Computed values

| compound | space group | case | method | remark | result |
|---|---|---|---|---|---|
| monoclinic HfO₂(1̄11) after fluorination to a coverage of 18.3 F/nm² | - | one impact of a neutral 25 eV Cl atom, normal incidence at 0 K, aimed 0.1 Å off the highest Hf, the path missing an F 1.8 Å above the top by 0.54 Å and a top-level Hf by 0.10 Å, z measured downward from the host's highest atom, negative above it | r2SCAN molecular dynamics | one trajectory, not a mean | Ek(projectile) at t = 0.8 fs 25.05 eV; Ek(projectile) at t = 6.2 fs 25.09 eV; Ek(projectile) at t = 11.6 fs 24.41 eV; Ek(projectile) at t = 17.3 fs 18.62 eV; Ek(projectile) at t = 21.1 fs 12.21 eV; Ek(projectile) at t = 25.4 fs 8.41 eV |
| pristine Si(100) in the p(2×2) buckled-dimer reconstruction after an uptake of 0.8 HBr nm⁻² | - | recoil ejection of SiH from the surface, COM kick to SiH along the outward normal, E_recoil = 8.174 eV, 3 Si-Si bonds to slab, group's Si at depth 2.02 Å from topmost atom, A_cell = 1.18 nm², T = 0 K, one run | r2SCAN molecular dynamics | - | m(SiH) within the atomic spheres at t = 100.93 fs 0.25 μ_B; m(SiH) within the atomic spheres at t = 127.48 fs 0.24 μ_B; m(SiH) within the atomic spheres at t = 161.19 fs 0.24 μ_B; m(SiH) within the atomic spheres at t = 198.42 fs 0.22 μ_B; m(SiH) within the atomic spheres at t = 260.73 fs 0.27 μ_B |
| hexagonal La₂O₃ | P3̄m1 | Sr substitutional on La complexed with a F substitutional on O, lowest-energy structure taken separately for each charge | HSE06 | the pair may not be bound; its two charges lie on unlike sites or axes; not checked against measurements | ε(0/-2) − Ev 5.17 eV; d(ET − EV)/dp, 0/-2 level 12 meV/GPa; pressure derivative of the (0/-2) level depth below the conduction-band minimum -7 meV/GPa |
| Al(CH₃)₂Cl* → Al(CH₃)Cl* + CH₃* on PF₃-precovered (2.9 nm⁻²) Al/Ir-terminated IrAl(110) | - | 1.02 nm² of surface per periodic cell | harmonic transition-state theory on rev-vdW-DF2 | this method missed its lab check on clean surfaces' barriers; the saddle has no imaginary mode on a rigid slab; may be too fast, as any rise to the separated fragments isn't counted | log10 of the reactive sticking probability at 300 °C, assuming no blocking by the layer 0.0 |
| cubic NiSi₂ | Fm3̄m | Re substitutional on Si | r²SCAN | - | q_Bader(Re) -0.19 e; magnetic moment on the Re atom 0 μ_B; Ω_rel 0.2 Å³; minimum Re-Ni distance 2.55 angstrom; minimum Re-Si distance 2.56 angstrom |
| Mg-doped monoclinic HfO₂ (P21/c) with 3.12% of cation sites doped, charge-compensating O vacancies on 1.56% of O sites and uncompensated O vacancies on a further 1.56% | - | cell and ions relaxed to zero stress, single Hf₃₁MgO₆₂ SQS cell | PBEsol | not checked against measurements | orientationally averaged static dielectric constant, clamped cell 18.0; ⟨ε∞⟩ 5.05; minimum principal static dielectric constant (clamped, constant strain) 15.0; intermediate principal low-frequency dielectric constant at constant strain, ionic plus electronic 18.7; maximum principal static dielectric constant, strain-clamped 20.4 |
| initially clean Pd(111) after adsorption of 15.3 Cl atoms per nm² | - | simulation cell with a 0.79 nm² cross-section parallel to the surface | r2SCAN+rVV10 | a rebuilt layer, which a real surface needn't reach; from a provisional projection; its electronic state is in doubt; r2SCAN+rVV10's magnetism here may be an artefact | ⟨ICOHP⟩ of Cl–Pd bonds for an added Cl atom bound to 2 Pd with at least one of them over 0.6 Å higher than itself -2.15 eV; mean ICOBI bond order of Cl–Pd bonds for an added Cl atom bound to 2 Pd with at least one of them over 0.6 Å higher than itself 0.33 |
| breaking of the Si–C bond in SiF₃-CH₂SiH₃ (model cluster for SiC or SiCO) by aqueous H₃PO₄ | - | 1 M etchant, 3 more waters treated explicitly, associative channel, distinct from the lowest-lying path found | ωB97M-V/SMD//B3LYP-D4 | this method missed its lab check | Gibbs energy of activation at 25 °C taken as the largest increase from the reactants or any preceding minimum 160.0 kJ/mol |